DFT results

compound	system	theory	remark	energy of adsorption before reaction, with negative values for bound states [eV]	overall reaction energy, from separated reactants to separated products [eV]	reaction energy ΔE, separated reactants → adsorbed products (before desorption) [eV]	product desorption energy [eV]
Si(100)-(2×1):H, one H per surface dimer atom	reaction Si-H* + SiMe3(NMe2) → Si-NMe2* + SiHMe3 (ligand's swap with surface hydrogen), 1.18 nm² cell	rev-vdW-DF2//r²SCAN+rVV10	not checked against measurements	-0.45	-0.07	-0.35	0.28